Relaxed structures from a DFT study of F on O's site next to F on O's site in Sc2O3 (Ia-3)

They can include metastable forms and reference structures, such as a clean host or a free molecule. Learned potentials proposed many of the starting structures, and made any amorphous part.

A periodic cell (F2O94Sc64, charge +2), relaxed in HSE06:
160
Lattice="0 9.8249 9.8249 -9.8249 -9.8249 0 0 -9.8249 9.8249" pbc="T T T"
O -1.516 -1.163 1.073
O -3.851 -3.389 1.167
O -6.073 -5.966 1.51
Sc -4.557 -4.895 2.442
Sc -7.366 -7.36 2.459
Sc -2.45 -2.444 2.462
Sc -0.349 0.006 2.456
O -8.653 -8.748 3.396
O -6.071 -3.858 3.403
O -3.752 -1.065 3.402
O -5.973 -8.307 3.747
O -3.865 -6.417 3.754
O -8.311 -6.067 3.844
O -3.4 -3.743 3.847
O -1.069 -1.51 3.754
O -1.516 1.172 3.844
Sc -4.897 -2.452 4.578
Sc -0.001 2.458 4.559
Sc -7.371 -9.474 4.909
Sc -2.459 -5.245 4.931
Sc -7.377 -4.567 4.935
Sc -2.452 -0.341 4.91
Sc -9.823 -12.275 5.265
Sc -4.924 -7.373 5.278
O -8.313 -10.988 6.003
O -3.388 -8.658 5.973
O -6.427 -6.078 5.979
O -1.517 -3.742 5.984
O -3.398 1.167 5.986
O -8.762 -8.31 6.084
O -1.066 -6.426 6.07
O -5.984 -3.397 6.08
O -3.844 -1.515 6.084
O -1.076 3.391 6.084
O -8.661 -13.665 6.433
O -6.073 -8.754 6.429
O -3.745 -5.98 6.426
O -8.663 -3.846 6.43
O -1.169 -1.06 6.447
Sc -7.349 -7.365 7.345
Sc -2.467 -2.464 7.349
Sc -7.371 -12.298 7.359
Sc -9.475 -9.823 7.372
Sc -4.541 -9.818 7.363
Sc -2.452 -7.366 7.375
Sc -5.262 -4.911 7.37
Sc -0.346 -4.926 7.361
Sc -7.368 -2.451 7.376
Sc -4.581 0.002 7.352
Sc -2.466 2.459 7.364
Sc -0.369 4.928 7.356
O -8.658 -15.803 8.307
O -6.065 -10.885 8.287
O -1.165 -8.751 8.308
O -8.654 -5.973 8.29
O -3.748 -3.843 8.308
O -6.077 -1.073 8.311
O -1.158 1.073 8.386
O -8.732 -11.314 8.722
O -8.289 -8.644 8.742
O -3.843 -8.306 8.655
O -5.981 -6.426 8.657
O -1.07 -3.395 8.652
O -8.755 -1.514 8.661
O -3.853 1.501 8.654
O -1.072 6.43 8.66
O -6.429 -13.566 8.754
O -3.398 -10.991 8.756
O -1.516 -6.074 8.751
O -6.432 -3.749 8.761
O -3.395 -1.177 8.765
O -1.509 3.749 8.759
Sc -9.761 -7.298 9.385
Sc -9.824 -17.192 9.477
Sc -4.901 -12.292 9.467
Sc -4.932 -2.465 9.477
Sc -7.274 -10.148 9.727
Sc -7.37 -15.083 9.818
Sc -2.453 -9.472 9.828
Sc -7.358 -5.257 9.829
Sc -2.478 -4.577 9.819
Sc -7.37 -0.347 9.828
Sc -2.516 0.301 9.769
Sc -2.449 5.273 9.826
Sc -0.047 -2.512 10.12
Sc -4.908 -7.366 10.173
Sc -9.824 -2.45 10.18
Sc -4.921 2.46 10.169
O -8.323 -13.521 10.888
O -6.434 -8.666 10.883
O -3.407 -6.076 10.893
O -8.313 -3.758 10.9
O -1.425 -1.099 10.912
O -6.409 1.173 10.895
O -3.385 3.744 10.908
O -8.753 -16.23 10.992
O -6.026 -11.342 10.974
O -1.069 -8.302 10.992
O -8.786 -6.456 10.974
O -3.844 -3.39 10.992
O -5.981 -1.514 10.994
F -1.035 1.572 11.02
O -3.753 -8.756 11.34
O -6.093 -5.988 11.344
O -1.178 -3.832 11.326
O -8.657 -1.069 11.343
O -3.695 1.064 11.333
O -1.171 5.984 11.345
F -8.635 -10.854 11.391
Sc -9.48 -14.735 12.285
Sc -7.282 -12.372 12.318
Sc -5.267 -9.826 12.279
Sc -7.37 -7.373 12.272
Sc -2.457 -7.371 12.282
Sc -9.484 -4.907 12.278
Sc -4.569 -4.918 12.286
Sc -7.374 -2.456 12.282
Sc -2.48 -2.475 12.28
Sc -5.263 -0.003 12.282
Sc -0.419 -0.03 12.429
Sc -2.561 2.513 12.357
O -8.687 -8.796 13.192
O -1.168 -5.972 13.22
O -6.081 -3.846 13.224
O -3.739 -1.072 13.216
O -1.189 3.831 13.216
O -8.74 -13.201 13.566
O -6 -8.318 13.563
O -3.85 -6.428 13.572
O -8.763 -3.404 13.574
O -1.063 -1.526 13.585
O -1.539 1.157 13.632
O -6.436 -11.009 13.656
O -8.322 -6.095 13.659
O -3.391 -3.744 13.66
O -6.428 -1.164 13.668
Sc -9.823 -7.356 14.388
Sc -4.923 -2.461 14.383
Sc -7.369 -9.482 14.742
Sc -2.46 -5.269 14.736
Sc -7.372 -4.566 14.734
Sc -2.486 -0.369 14.769
Sc -9.815 -12.29 15.113
Sc -4.918 -7.368 15.084
O -8.308 -10.993 15.809
O -6.431 -6.08 15.802
O -1.519 -3.748 15.806
O -8.757 -8.311 15.887
O -5.989 -3.395 15.903
O -3.845 -1.518 15.902
O -6.084 -8.762 16.245
O -3.749 -5.988 16.259
O -1.168 -1.071 16.254
Sc -9.474 -9.822 17.2
Sc -7.373 -7.368 17.191
Sc -5.266 -4.916 17.19
Sc -2.456 -2.458 17.202
O -3.747 -3.846 18.137
O -5.983 -6.428 18.484
O -8.307 -8.655 18.58

A periodic cell (F2O94Sc64), relaxed in HSE06:
160
Lattice="0 9.8249 9.8249 -9.8249 -9.8249 0 0 -9.8249 9.8249" pbc="T T T"
O -1.516 -1.172 1.077
O -3.782 -3.409 1.17
O -6.087 -5.979 1.513
Sc -7.365 -7.366 2.451
Sc -4.556 -4.91 2.456
Sc -2.458 -2.436 2.478
Sc -0.349 -0.003 2.464
O -8.653 -8.762 3.39
O -6.085 -3.847 3.396
O -3.755 -1.053 3.424
O -5.98 -8.311 3.748
O -3.843 -6.426 3.743
O -8.307 -6.077 3.834
O -1.067 -1.48 3.774
O -1.52 1.173 3.839
O -3.424 -3.735 3.866
Sc 0.001 2.458 4.538
Sc -4.919 -2.456 4.571
Sc -7.37 -9.47 4.915
Sc -2.471 -5.248 4.927
Sc -7.374 -4.562 4.908
Sc -2.459 -0.351 4.915
Sc -4.914 -7.369 5.264
Sc -0.008 -2.439 5.282
O -8.306 -10.98 5.995
O -3.396 -8.657 5.98
O -6.438 -6.078 5.986
O -1.52 -3.739 5.995
O -3.432 1.15 5.95
O -1.073 3.392 6.016
O -8.759 -8.298 6.075
O -1.065 -6.429 6.099
O -5.988 -3.398 6.086
O -3.846 -1.526 6.091
O -8.66 -13.667 6.435
O -6.083 -8.75 6.438
O -3.755 -5.985 6.437
O -8.664 -3.846 6.426
O -1.172 -1.058 6.451
Sc -2.483 2.436 7.302
Sc -0.379 4.907 7.342
Sc -7.365 -12.279 7.375
Sc -9.466 -9.818 7.378
Sc -4.56 -9.827 7.37
Sc -7.389 -7.373 7.378
Sc -2.452 -7.368 7.37
Sc -5.262 -4.916 7.358
Sc -0.352 -4.91 7.374
Sc -7.38 -2.457 7.362
Sc -2.456 -2.454 7.374
Sc -4.573 -0.008 7.366
O -8.661 -15.806 8.31
O -6.072 -10.894 8.317
O -1.166 -8.757 8.308
O -3.753 -3.845 8.311
O -6.081 -1.08 8.306
O -1.179 1.084 8.303
O -8.692 -5.964 8.359
O -8.751 -1.508 8.649
O -3.857 1.5 8.644
O -1.627 3.736 8.553
O -8.751 -11.339 8.665
O -3.845 -8.309 8.66
O -5.987 -6.424 8.659
O -1.07 -3.394 8.666
O -1.065 6.406 8.701
O -6.423 -13.573 8.756
O -3.39 -10.992 8.758
O -8.33 -8.652 8.754
O -1.518 -6.078 8.764
O -6.438 -3.747 8.769
O -3.4 -1.169 8.765
Sc -0.13 2.499 9.428
Sc -4.891 -12.298 9.476
Sc 0.001 -7.368 9.474
Sc -4.904 -2.451 9.474
Sc -7.367 -15.09 9.822
Sc -7.37 -10.163 9.826
Sc -2.452 -9.474 9.825
Sc -7.326 -5.238 9.793
Sc -2.453 -4.557 9.826
Sc -7.363 -0.35 9.821
Sc -2.469 0.348 9.827
Sc -2.414 5.205 9.838
Sc -9.822 -12.277 10.179
Sc -4.903 -7.374 10.176
Sc -4.916 2.453 10.166
Sc -0.001 7.406 10.171
F -0.753 4.169 10.741
O -8.31 -13.572 10.889
O -6.399 -8.67 10.916
F -8.495 -6.753 10.877
O -3.399 -6.078 10.887
O -8.391 -3.833 10.923
O -1.514 -1.164 10.895
O -6.426 1.161 10.894
O -3.439 3.732 10.887
O -8.755 -16.257 10.988
O -5.969 -11.36 10.994
O -1.064 -8.315 10.989
O -3.839 -3.39 10.989
O -5.984 -1.526 10.989
O -1.056 1.497 10.98
O -8.651 -10.89 11.343
O -3.737 -8.763 11.338
O -6.076 -5.97 11.343
O -1.165 -3.837 11.342
O -8.647 -1.076 11.334
O -3.737 1.073 11.342
Sc -9.471 -14.736 12.272
Sc -7.368 -12.286 12.279
Sc -5.248 -9.856 12.275
Sc -2.455 -7.372 12.274
Sc -4.553 -4.903 12.275
Sc -9.619 -4.785 12.345
Sc -7.371 -2.461 12.286
Sc -2.451 -2.448 12.28
Sc -5.261 0.003 12.282
Sc -0.341 0.007 12.278
Sc -2.431 2.495 12.256
Sc -7.252 -7.401 12.377
O -8.631 -8.744 13.227
O -1.17 -5.979 13.191
O -6.078 -3.84 13.214
O -3.745 -1.064 13.224
O -1.184 3.862 13.3
O -8.762 -13.222 13.569
O -5.947 -8.339 13.591
O -3.853 -6.429 13.557
O -8.324 -6.052 13.59
O -8.743 -3.349 13.604
O -1.065 -1.508 13.571
O -6.438 -10.997 13.667
O -3.395 -3.74 13.662
O -6.433 -1.168 13.663
O -1.501 1.179 13.658
Sc -9.821 -7.355 14.385
Sc -4.911 -2.453 14.385
Sc -2.458 -5.266 14.714
Sc -7.375 -4.551 14.728
Sc -2.452 -0.344 14.737
Sc -7.371 -9.492 14.754
Sc -4.914 -7.364 15.094
Sc -0.007 -2.458 15.088
O -8.311 -10.996 15.806
O -6.451 -6.082 15.788
O -1.524 -3.745 15.806
O -8.76 -8.31 15.901
O -5.985 -3.396 15.897
O -3.84 -1.516 15.905
O -3.766 -5.982 16.216
O -6.091 -8.759 16.26
O -1.165 -1.072 16.257
Sc -9.477 -9.819 17.192
Sc -7.374 -7.365 17.193
Sc -5.262 -4.907 17.19
Sc -2.461 -2.466 17.208
O -3.749 -3.846 18.124
O -5.983 -6.428 18.473
O -8.308 -8.658 18.581

A periodic cell (F2O94Sc64, charge -1, net moment 1 μB), relaxed in HSE06:
160
Lattice="0 9.8249 9.8249 -9.8249 -9.8249 0 0 -9.8249 9.8249" pbc="T T T"
O -1.507 -1.161 1.083
O -3.786 -3.421 1.18
O -6.088 -5.979 1.511
Sc -7.362 -7.368 2.455
Sc -4.562 -4.909 2.458
Sc -2.401 -2.491 2.525
Sc -0.348 0.004 2.46
O -8.651 -8.755 3.39
O -6.102 -3.848 3.395
O -3.754 -1.052 3.438
O -5.979 -8.307 3.748
O -3.844 -6.428 3.74
O -8.306 -6.075 3.836
O -1.058 -1.428 3.775
O -1.524 1.192 3.841
O -3.477 -3.737 3.883
Sc -9.823 -7.366 4.54
Sc -4.923 -2.45 4.576
Sc -7.371 -9.479 4.917
Sc -2.415 -5.213 4.874
Sc -7.373 -4.561 4.911
Sc -2.463 -0.341 4.914
Sc -0.058 -2.5 5.239
Sc -4.903 -7.358 5.264
O -8.306 -10.984 5.993
O -3.393 -8.66 5.98
O -6.438 -6.078 5.987
O -3.434 1.157 5.955
O -1.073 3.391 6.018
O -8.76 -8.299 6.071
O -1.051 -6.424 6.093
O -1.56 -3.744 6.066
O -5.992 -3.399 6.092
O -3.855 -1.517 6.101
O -8.671 -13.681 6.429
O -6.081 -8.751 6.438
O -3.752 -5.983 6.439
O -8.665 -3.847 6.426
O -1.181 -1.066 6.449
Sc -2.48 2.439 7.309
Sc -0.38 4.906 7.349
Sc -7.377 -12.279 7.362
Sc -9.467 -9.834 7.362
Sc -4.56 -9.828 7.373
Sc -7.389 -7.377 7.382
Sc -2.455 -7.357 7.357
Sc -5.258 -4.922 7.36
Sc -0.36 -4.909 7.38
Sc -7.382 -2.461 7.368
Sc -2.46 -2.446 7.387
Sc -4.574 -0.006 7.369
O -8.66 -15.807 8.315
O -6.071 -10.898 8.317
O -1.165 -8.756 8.308
O -3.76 -3.845 8.325
O -6.083 -1.08 8.303
O -1.18 1.08 8.299
O -8.693 -5.965 8.354
O -8.749 -1.502 8.643
O -3.856 1.505 8.645
O -1.621 3.735 8.561
O -8.752 -11.348 8.665
O -8.326 -8.668 8.738
O -3.845 -8.308 8.659
O -5.993 -6.423 8.665
O -1.073 -3.391 8.687
O -1.057 6.411 8.683
O -6.424 -13.575 8.757
O -3.388 -10.992 8.761
O -1.52 -6.078 8.765
O -6.446 -3.749 8.777
O -3.411 -1.165 8.777
Sc -0.131 2.497 9.433
Sc -4.883 -12.306 9.486
Sc -0.001 -7.368 9.471
Sc -4.909 -2.453 9.476
Sc -7.366 -15.091 9.822
Sc -7.366 -10.164 9.821
Sc -2.449 -9.478 9.832
Sc -7.352 -5.233 9.814
Sc -2.455 -4.556 9.829
Sc -7.364 -0.348 9.821
Sc -2.468 0.345 9.826
Sc -2.384 5.214 9.87
Sc -9.821 -12.28 10.183
Sc -4.909 -7.375 10.176
Sc -4.911 2.457 10.169
Sc -0.007 7.405 10.177
F -0.699 4.163 10.744
F -8.453 -6.838 10.823
O -8.31 -13.574 10.89
O -6.388 -8.677 10.916
O -3.401 -6.077 10.886
O -8.394 -3.818 10.934
O -1.514 -1.17 10.896
O -6.428 1.166 10.894
O -3.431 3.724 10.893
O -8.755 -16.257 10.989
O -5.969 -11.364 10.996
O -1.066 -8.302 10.987
O -3.838 -3.389 10.993
O -5.972 -1.514 10.983
O -1.06 1.482 10.978
O -8.65 -10.891 11.342
O -3.733 -8.76 11.34
O -6.077 -5.967 11.349
O -1.165 -3.84 11.349
O -8.64 -1.065 11.329
O -3.744 1.058 11.333
Sc -9.469 -14.737 12.275
Sc -7.367 -12.286 12.28
Sc -5.239 -9.862 12.276
Sc -2.454 -7.37 12.274
Sc -4.548 -4.904 12.277
Sc -7.362 -2.468 12.274
Sc -2.449 -2.451 12.282
Sc -5.263 0.003 12.283
Sc -0.342 0 12.278
Sc -2.442 2.471 12.263
Sc -7.26 -7.389 12.38
Sc -9.717 -4.701 12.429
O -8.63 -8.749 13.227
O -1.168 -5.973 13.192
O -6.053 -3.841 13.212
O -3.74 -1.066 13.224
O -1.189 3.767 13.271
O -8.765 -13.222 13.571
O -5.948 -8.335 13.592
O -3.852 -6.429 13.559
O -8.332 -6.047 13.597
O -8.657 -3.298 13.617
O -1.063 -1.522 13.572
O -6.444 -10.994 13.664
O -3.386 -3.741 13.664
O -6.416 -1.163 13.663
O -1.501 1.144 13.661
Sc -9.82 -7.365 14.376
Sc -4.909 -2.452 14.384
Sc -2.456 -5.266 14.717
Sc -7.371 -4.547 14.719
Sc -2.45 -0.354 14.741
Sc -7.369 -9.492 14.754
Sc -4.914 -7.361 15.096
Sc -0.007 -2.462 15.091
O -8.31 -10.999 15.803
O -6.445 -6.083 15.792
O -1.526 -3.747 15.804
O -8.755 -8.315 15.903
O -5.985 -3.396 15.898
O -3.841 -1.519 15.908
O -3.764 -5.978 16.218
O -6.091 -8.758 16.262
O -1.163 -1.075 16.259
Sc -9.475 -9.821 17.193
Sc -7.375 -7.361 17.191
Sc -5.259 -4.903 17.195
Sc -2.461 -2.472 17.215
O -3.748 -3.842 18.125
O -5.983 -6.43 18.474
O -8.307 -8.655 18.581

A periodic cell (F2O94Sc64, charge +2), relaxed in DD-r2SCAN (23.5% exact exchange):
160
Lattice="0 9.7988 9.7988 -9.7988 -9.7988 0 0 -9.7988 9.7988" pbc="T T T"
O -1.512 -1.161 1.069
O -3.842 -3.381 1.165
O -6.057 -5.951 1.507
Sc -4.547 -4.884 2.437
Sc -0.346 0.005 2.449
Sc -7.346 -7.342 2.452
Sc -2.444 -2.439 2.455
O -8.63 -8.726 3.387
O -6.054 -3.85 3.394
O -3.742 -1.063 3.393
O -5.957 -8.285 3.736
O -3.855 -6.402 3.744
O -1.066 -1.507 3.744
O -8.289 -6.052 3.834
O -3.39 -3.734 3.837
O -1.512 1.168 3.834
Sc -0.001 2.45 4.549
Sc -4.885 -2.447 4.568
Sc -7.351 -9.452 4.896
Sc -2.452 -5.231 4.917
Sc -7.357 -4.558 4.92
Sc -2.446 -0.34 4.898
Sc -9.797 -12.243 5.249
Sc -4.91 -7.354 5.261
O -8.29 -10.96 5.987
O -3.378 -8.635 5.955
O -6.41 -6.064 5.963
O -1.512 -3.733 5.966
O -3.388 1.163 5.97
O -8.74 -8.289 6.069
O -1.063 -6.412 6.053
O -5.967 -3.389 6.065
O -3.835 -1.512 6.068
O -1.072 3.38 6.069
O -8.637 -13.63 6.416
O -6.057 -8.733 6.412
O -3.734 -5.964 6.41
O -8.639 -3.838 6.413
O -1.167 -1.057 6.431
Sc -7.35 -12.266 7.34
Sc -4.531 -9.793 7.343
Sc -7.33 -7.346 7.327
Sc -0.343 -4.914 7.34
Sc -2.46 -2.459 7.33
Sc -4.57 -0.001 7.333
Sc -2.459 2.451 7.345
Sc -0.365 4.913 7.337
Sc -9.452 -9.798 7.353
Sc -2.446 -7.348 7.355
Sc -5.246 -4.899 7.351
Sc -7.349 -2.447 7.356
O -8.634 -15.761 8.284
O -6.049 -10.857 8.264
O -1.162 -8.73 8.285
O -8.631 -5.959 8.269
O -3.738 -3.835 8.286
O -6.061 -1.071 8.289
O -1.155 1.068 8.365
O -3.833 -8.285 8.631
O -5.966 -6.411 8.634
O -1.066 -3.387 8.628
O -8.733 -1.512 8.638
O -3.842 1.496 8.632
O -1.068 6.412 8.637
O -6.412 -13.531 8.732
O -8.71 -11.285 8.698
O -3.388 -10.963 8.733
O -8.268 -8.622 8.722
O -1.512 -6.06 8.728
O -6.415 -3.74 8.738
O -3.385 -1.176 8.743
O -1.506 3.736 8.738
Sc -4.889 -12.26 9.443
Sc -9.738 -7.282 9.365
Sc -9.797 -17.147 9.453
Sc -4.918 -2.46 9.454
Sc -7.257 -10.12 9.704
Sc -2.508 0.298 9.745
Sc -7.35 -15.042 9.792
Sc -2.446 -9.449 9.801
Sc -7.339 -5.243 9.802
Sc -2.47 -4.567 9.793
Sc -7.35 -0.346 9.802
Sc -2.443 5.256 9.8
Sc -4.895 -7.348 10.144
Sc -0.044 -2.505 10.092
Sc -4.908 2.453 10.14
Sc -9.798 -2.445 10.151
O -8.299 -13.486 10.858
O -6.01 -11.314 10.945
O -6.418 -8.644 10.855
O -8.765 -6.443 10.948
O -3.397 -6.062 10.863
O -8.291 -3.749 10.87
O -1.419 -1.097 10.88
O -6.392 1.168 10.866
O -3.375 3.732 10.878
O -8.731 -16.188 10.963
O -1.065 -8.281 10.963
O -3.834 -3.381 10.962
O -5.964 -1.512 10.965
F -1.036 1.564 10.99
O -3.742 -8.735 11.31
O -6.077 -5.972 11.314
O -1.174 -3.823 11.296
O -8.633 -1.067 11.314
O -3.684 1.059 11.305
O -1.169 5.966 11.316
F -8.612 -10.831 11.358
Sc -5.251 -9.801 12.247
Sc -7.349 -7.354 12.241
Sc -2.451 -7.352 12.249
Sc -9.46 -4.896 12.246
Sc -7.354 -2.451 12.249
Sc -2.472 -2.468 12.247
Sc -5.247 -0.004 12.25
Sc -9.457 -14.697 12.253
Sc -7.265 -12.338 12.282
Sc -4.558 -4.906 12.253
Sc -2.55 2.503 12.322
Sc -0.413 -0.03 12.39
O -8.661 -8.776 13.152
O -1.165 -5.957 13.184
O -6.065 -3.838 13.188
O -3.728 -1.07 13.18
O -1.185 3.819 13.179
O -8.718 -13.166 13.529
O -5.982 -8.296 13.528
O -3.84 -6.412 13.535
O -8.74 -3.396 13.538
O -1.059 -1.523 13.546
O -6.421 -10.981 13.619
O -8.299 -6.08 13.624
O -3.381 -3.734 13.624
O -6.41 -1.162 13.633
O -1.533 1.153 13.594
Sc -4.909 -2.455 14.347
Sc -9.797 -7.338 14.351
Sc -7.348 -9.46 14.703
Sc -2.453 -5.254 14.697
Sc -7.352 -4.557 14.695
Sc -2.477 -0.367 14.728
Sc -4.904 -7.35 15.042
Sc -9.788 -12.258 15.07
O -8.285 -10.966 15.766
O -8.734 -8.29 15.844
O -6.414 -6.066 15.759
O -1.515 -3.738 15.763
O -5.971 -3.387 15.861
O -3.834 -1.515 15.859
O -6.068 -8.741 16.202
O -3.738 -5.973 16.217
O -1.165 -1.068 16.209
Sc -7.353 -7.349 17.145
Sc -5.25 -4.903 17.145
Sc -9.45 -9.798 17.154
Sc -2.449 -2.452 17.155
O -3.736 -3.838 18.088
O -5.966 -6.412 18.435
O -8.284 -8.633 18.531

A periodic cell (F2O94Sc64), relaxed in DD-r2SCAN (23.5% exact exchange):
160
Lattice="0 9.7988 9.7988 -9.7988 -9.7988 0 0 -9.7988 9.7988" pbc="T T T"
O -1.512 -1.167 1.075
O -3.773 -3.399 1.169
O -6.069 -5.963 1.512
Sc -7.343 -7.347 2.447
Sc -4.545 -4.898 2.451
Sc -2.448 -2.432 2.472
Sc -0.345 -0.003 2.459
O -8.628 -8.739 3.383
O -6.067 -3.838 3.388
O -3.743 -1.051 3.416
O -5.963 -8.289 3.741
O -3.832 -6.41 3.735
O -8.283 -6.061 3.827
O -1.062 -1.477 3.766
O -1.515 1.17 3.831
O -3.412 -3.726 3.858
Sc -9.797 -7.348 4.53
Sc -4.904 -2.45 4.562
Sc -7.349 -9.447 4.904
Sc -2.464 -5.233 4.917
Sc -7.353 -4.552 4.897
Sc -2.451 -0.348 4.903
Sc -4.9 -7.349 5.25
Sc -0.005 -2.432 5.268
O -3.422 1.147 5.935
O -8.282 -10.951 5.981
O -3.386 -8.634 5.966
O -6.421 -6.062 5.972
O -1.514 -3.729 5.98
O -1.068 3.382 6.003
O -8.735 -8.276 6.063
O -1.06 -6.412 6.084
O -5.97 -3.389 6.072
O -3.834 -1.523 6.076
O -8.635 -13.631 6.42
O -6.067 -8.728 6.425
O -3.743 -5.969 6.423
O -8.639 -3.837 6.411
O -1.167 -1.054 6.437
Sc -5.245 -4.902 7.341
Sc -7.359 -2.451 7.345
Sc -4.561 -0.009 7.348
Sc -2.475 2.428 7.284
Sc -0.375 4.893 7.325
Sc -7.344 -12.247 7.358
Sc -9.443 -9.79 7.362
Sc -4.549 -9.802 7.353
Sc -7.368 -7.353 7.362
Sc -2.445 -7.348 7.353
Sc -0.348 -4.897 7.357
Sc -2.448 -2.447 7.357
O -8.636 -15.763 8.289
O -6.055 -10.864 8.297
O -1.162 -8.734 8.288
O -8.668 -5.946 8.341
O -3.741 -3.836 8.29
O -6.064 -1.076 8.286
O -1.175 1.081 8.283
O -1.623 3.727 8.533
O -8.727 -11.308 8.644
O -3.834 -8.287 8.639
O -5.97 -6.407 8.638
O -1.065 -3.384 8.644
O -8.727 -1.505 8.628
O -3.846 1.497 8.622
O -6.405 -13.536 8.736
O -3.38 -10.963 8.738
O -8.309 -8.625 8.738
O -1.513 -6.062 8.743
O -6.419 -3.736 8.748
O -3.389 -1.166 8.744
O -1.059 6.389 8.678
Sc -0.128 2.496 9.41
Sc -9.797 -17.147 9.452
Sc -4.877 -12.265 9.456
Sc -4.889 -2.445 9.453
Sc -7.346 -15.048 9.798
Sc -7.349 -10.134 9.803
Sc -2.445 -9.451 9.801
Sc -7.306 -5.223 9.772
Sc -2.445 -4.547 9.802
Sc -7.342 -0.347 9.797
Sc -2.46 0.345 9.802
Sc -2.404 5.189 9.814
Sc -4.89 -7.354 10.149
Sc -4.901 2.447 10.139
Sc -0.001 7.385 10.145
Sc -9.795 -12.245 10.152
F -0.752 4.15 10.71
O -8.286 -13.535 10.861
O -6.384 -8.645 10.888
F -8.476 -6.721 10.857
O -3.389 -6.062 10.859
O -8.366 -3.822 10.893
O -1.509 -1.161 10.867
O -6.407 1.158 10.866
O -3.427 3.722 10.859
O -8.731 -16.214 10.961
O -5.952 -11.329 10.967
O -1.06 -8.291 10.962
O -3.828 -3.38 10.962
O -5.966 -1.522 10.962
O -1.048 1.494 10.955
O -8.627 -10.862 11.316
O -3.727 -8.74 11.31
O -6.059 -5.954 11.315
O -1.161 -3.827 11.315
O -8.623 -1.072 11.307
O -3.724 1.07 11.314
Sc -9.447 -14.697 12.242
Sc -7.347 -12.254 12.248
Sc -5.231 -9.829 12.245
Sc -2.448 -7.353 12.244
Sc -4.541 -4.89 12.245
Sc -2.443 -2.441 12.249
Sc -0.336 0.006 12.248
Sc -2.422 2.488 12.225
Sc -7.233 -7.38 12.345
Sc -9.593 -4.777 12.307
Sc -7.351 -2.455 12.255
Sc -5.244 0.003 12.251
O -8.607 -8.72 13.193
O -1.166 -5.963 13.158
O -6.06 -3.831 13.181
O -3.734 -1.06 13.19
O -1.18 3.852 13.264
O -8.738 -13.186 13.535
O -3.843 -6.413 13.522
O -1.06 -1.505 13.537
O -6.419 -10.969 13.634
O -5.93 -8.317 13.557
O -8.3 -6.036 13.556
O -3.384 -3.73 13.628
O -8.719 -3.342 13.568
O -6.415 -1.165 13.63
O -1.497 1.176 13.625
Sc -9.794 -7.336 14.35
Sc -4.897 -2.446 14.351
Sc -7.35 -9.469 14.717
Sc -2.451 -5.249 14.678
Sc -7.355 -4.541 14.69
Sc -2.444 -0.342 14.7
Sc -0.006 -2.452 15.047
Sc -4.9 -7.344 15.054
O -6.433 -6.066 15.747
O -8.288 -10.968 15.765
O -1.52 -3.735 15.765
O -8.736 -8.287 15.86
O -5.968 -3.386 15.857
O -3.829 -1.513 15.865
O -6.074 -8.737 16.219
O -3.754 -5.965 16.175
O -1.161 -1.069 16.217
Sc -9.452 -9.794 17.148
Sc -7.353 -7.345 17.149
Sc -5.244 -4.895 17.146
Sc -2.453 -2.459 17.165
O -3.736 -3.837 18.079
O -5.966 -6.412 18.425
O -8.285 -8.635 18.534
